| crystal | theory | remark | activation barrier from the adsorbed reactant [eV] |
|---|---|---|---|
| dissociation of adsorbed MoI3 into adsorbed MoI2 and I on Mo(110) | rev-vdW-DF2 | this method missed its lab check; a bond is so stretched that an adsorbate may be little more than its pieces; the barrier may be too low, as DFT didn't follow the whole path | 0.14 |